DFT results

[PET-MAD-S 1.6 (machine-learned potential)] rhenium silicide Re3Si4 in I4/mmm, at 8 GPa (remark: without LO-TO splitting): top zone-centre optical mode = 442 cm^-1